Simulation summary

formula  functional  remark  hole injection barrier [eV]
4H-SiC covered by Nb0.9In0.1O2.4  r2SCAN with hybrid band edges  a learned potential made the glass  2.291